Simulation summary

| crystal | space group | case | theory | result |
|---|---|---|---|---|
| C2Si3 | #74 | under an applied pressure of 4.5 GPa | r2SCAN | longest distance from Si to its first shell of neighbours 1.889 Å; change in volume -2.809 % |
| orthorhombic TiNiSi | Pnma | -1% uniaxial strain along [100] | r2SCAN | longest distance from Si to its first shell of neighbours 2.622 Å; mean transverse strain 0.258 % |